HF adsorbed on GaN(0001), with three F for every four top Ga atoms, coverage 0.95 per nm², intact; r2SCAN+rVV10 (remark: partly dissociated, with a bond stretched by over 18%; the slab has an unscreened polarization field; a bond of the surface opens); distortion energy of the surface on adsorption: 0.77 eV; E(adsorbate in adsorbed geometry) − E(relaxed free adsorbate): 0.82 eV; interaction energy between the deformed adsorbate and the deformed surface: -2.90 eV; nonlocal dispersion component of E$_{ads}$: -0.11 eV; ΔZPE of adsorption: 0.04 eV; highest adsorbate harmonic frequency: 1401 cm⁻¹
hexagonal SiC in P6$_3$mc, #186, slip by 1/3[-1100] on (0001), 4H polytype, glide set, n = 10×10²⁰ cm⁻³ (free electrons); HSE06 on r2SCAN geometries (remark: not checked against measurements); unstable stacking-fault energy, relaxed only along the normal: 3115 mJ/m²; generalized stacking fault energy (GSFE) at the end of the slip path, relaxed only normal to the fault plane: -41.4 mJ/m²
solution-phase equilibrium [NbOF(OH)$_3$(H$_2$O)]⁻ ⇄ [NbOF(OH)$_4$]²⁻ + H⁺ (solvent: water); ωB97M-V/SMD//B3LYP-D4 with 12 explicit outer waters (remark: this method missed its lab check; the method's mean absolute error on like measurements is 1.6 log units); acid dissociation constant (pKa) at 25 °C: 7.4; ΔG°_rxn(25 °C): 42.3 kJ mol⁻¹
amorphous In-Ga-Zn oxide (In:Ga:Zn = 2:1:2), Zn atom (neighbours O at 1.97, 2.01 and 2.03 Å; H at 1.61 Å; nearest metal Ga at 3.05 Å; 1.61 Å from the defect) at an O vacancy holding two H (charge +2; as one H on metal and a hydroxyl; the missing O was bonded to 2 In, 1 Ga and 1 Zn; nearest metals Zn at 1.9 Å, In at 2.2 Å, Ga at 2.4 Å, In at 2.6 Å and Zn at 3.2 Å); r²SCAN (remark: not checked against measurements; a learned potential made the glass; without the cell's charged background, about 0.2 eV higher per unit of positive charge; with the core hole its sign may differ); initial-state Zn 1s core-level shift (CLS) from the mean Zn binding energy in the defect-free film: 0.84 eV; initial-state chemical shift of the Zn 1s XPS binding energy from the same atom's defect-free value: 0.44 eV
amorphous Si$_3$N$_4$ film surface with NH$_2$ and NH site densities of 4.3 and 4.3 nm⁻², respectively, RuO4 adsorbed on a full inhibitor layer of trichloro(propyl)silane (bound by Si(nPr)Cl3 + H* → SiC3H7Cl2* + HCl; 2.6 per nm²), less one molecule per cell,, supercell area of 1.16 nm²; rev-vdW-DF2//r2SCAN+rVV10 (remark: not checked against measurements; one patch of a glass that a learned potential made; the slab has a lower form); molecular adsorption energy, E(surface + molecule) − E(surface) − E(molecule): -0.41 eV
gas-phase protolysis Al(CH3CH(CH3)O)(CH3)2 + HCOOH → Al(HCOO)(CH3)2 + CH3CH(CH3)OH; ωB97M-V//ωB97X-D3(BJ); enthalpy change of the reaction at 298 K: -66.9 kJ mol⁻¹; Gibbs free energy change for the reaction at 100 °C and 1 bar: -59.8 kJ mol⁻¹; Gibbs free energy change for the reaction at 200 °C and 1 bar: -59.1 kJ mol⁻¹; Gibbs free energy change for the reaction at 300 °C and 1 bar: -58.7 kJ mol⁻¹; Gibbs free energy change for the reaction at 400 °C and 1 bar: -58.4 kJ mol⁻¹
hydroxylated α-Al2O3(0001), with 15.3 bridging OH per nm², band of the bend of OH bonded to two Al (the highest in wavenumber of 3 such; one mode per cell) at the reacting site after the step O-H* + SiMe3Cl → O-SiMe3* + HCl, 1.4 nm² cell; rev-vdW-DF2 (remark: such values missed their lab check in r2SCAN+rVV10; the product may have lower forms); vibrational frequency in the harmonic approximation: 1041 cm⁻¹
reduced-density amorphous InGaZnO$_4$ (ρ = 4.75 g cm⁻³), O atom (bonded to 2 In, 1 Ga and 1 Zn; 3.10 Å from the defect) at an O vacancy holding one H (charge -1; as H on metal; the missing O was bonded to 1 In, 1 Ga and 2 Zn; nearest metals Zn at 1.7 Å, Ga at 2.0 Å, Zn at 2.3 Å, In at 2.5 Å and Zn at 3.2 Å); LAK on r2SCAN geometries (remark: such values missed their lab check; a learned potential made the glass; it may ionize in a larger cell; metals trap two of the electrons, and in HSE06 such forms are almost never as stable as charge +1); C_Q(¹⁷O): -2.45 MHz
the reaction W(C2H5)Cl4* → W(C2H4)Cl4* + H* on W(110); harmonic transition-state theory on r2SCAN+rVV10//rev-vdW-DF2 (remark: the same calculation in rev-vdW-DF2 missed its lab check on barriers); log10(k$_f$/s⁻¹) at 200 °C: 6.1; log10(k$_f$/s⁻¹) at 300 °C: 7.2; log10(k$_f$/s⁻¹) at 400 °C: 8.0; log10 k$_b$ (s⁻¹ per site, unit coverages) at 300 °C: -4.0
gas-phase reaction GaMeF2 → GaMeF + F; ωB97M-V//PBE0-D3(BJ) (remark: not checked against measurements); ΔH$_{diss}$(298 K) of the bond: 531.2 kJ mol⁻¹; ΔG (298 K, 1 bar): 490 kJ mol⁻¹; ΔG (500 K, 1 bar): 461 kJ mol⁻¹; ΔG (700 K, 1 bar): 432 kJ mol⁻¹
dissociation of adsorbed HF into adsorbed F and adsorbed H on the Si-terminated (111) surface of C54 TiSi$_2$; RPBE//rev-vdW-DF2; activation energy from the adsorbed reactant: 0.49 eV; transition-state energy referenced to the vapor-phase reactant: 0.43 eV
isolated neutral La–Lu diatomic system, lowest electronic state found, relative to the separated-atom limit; scalar-relativistic PBE0 (remark: not checked against measurements); interatomic potential at 0.9 Å: 462.9 eV; interatomic potential at 1 Å: 293.2 eV; interatomic potential at 1.1 Å: 188.4 eV; interatomic potential at 1.2 Å: 123.4 eV; interatomic potential at 1.3 Å: 81.37 eV; interatomic potential at 1.4 Å: 53.60 eV
prereaction complex for the ligand exchange SnCl$_2$(g) + AlH$_3$(g) → SnHCl(g) + AlH$_2$Cl(g), spin-zero state; ωB97X-D3(BJ); r_Al–Cl (bond formed during the reaction): 4.36 Å; Al–Cl Mayer BO (bond made in the reaction): 0.04
gaseous Si(CF3)F, name: fluoro(trifluoromethyl)silicon; r2SCAN-D4//ωB97X-D3(BJ) (remark: this method's mean absolute error is over its lab check's limit); adiabatic electron affinity E$_{ea}$: 1.60 eV
gas-phase reaction AsCl2(NMe2) → AsCl2 + NMe2; CCSD(T)//PBE0-D3(BJ) (remark: not checked against measurements); ΔH$_{diss}$(298 K) of the bond: 256.2 kJ mol⁻¹
gas-phase reaction Zn(OtBu)2 → Zn(OH)(OtBu) + Me2C=CH2; transition-state theory on ωB97M(2)//PBE0-D3(BJ) (remark: not checked against measurements); log10 of the high-pressure-limit rate constant in s⁻¹ at 200 °C: -13.6; log10 of the high-pressure-limit rate constant in s⁻¹ at 300 °C: -8.7; log10 of the high-pressure-limit rate constant in s⁻¹ at 400 °C: -5.2